Calculated properties

Formula, Symmetry, Method, Result
RuFeNi2O6, "R3, No. 146", r²SCAN+U, E(lowest collinear) − E(spin spiral) 0.0 meV per magnetic atom; spin-spiral rotation angle per unit length 0 ° per nm; deviation from collinearity of the nearest mutually rotated spins in the spin spiral 0.00 °; relative reduction in the energy cost of a spin twist due to competing magnetic couplings 0.00 %
CrRb2Se2, "Immm, No. 71", r²SCAN+rVV10, E(lowest collinear) − E(spin spiral) 0.1 meV per magnetic atom